Simulation summary

[hybrid DFT (HSE06)] La2ScIr4Ga3 (space group C222), Ba substituting for La, 1 in 6: mean density of states in a window of roughly ±0.4 eV centred on E_F = 0.409 states/eV per atom
[DFT (PBEsol)] Ga4AsSb3 (space group I-42m): calculated ε(lowest unoccupied) − ε(highest occupied) = 0.037 eV
[DFT (r2SCAN)] InFe7CN (space group F-43m): calculated bandgap energy = 0.00 eV
[r2SCAN+SOC] Sn2Au5Sb2 (space group C2/m), neutral point defect v_Sn, cell size N_atoms = 27: mean density of states in a window of roughly ±0.4 eV centred on E_F = 0.373 states/eV per atom